WC run on rhombohedral ordered Cd0.6Hg0.4Te (space group R3m, #160) finished: average volume per atom = 34.6 Å³/atom
r2SCAN+D3(BJ)-ATM+SOC run on tetragonal BrCl4Cs2IS (space group I4mm, #107) finished: average volume per atom = 32.0 Å³/atom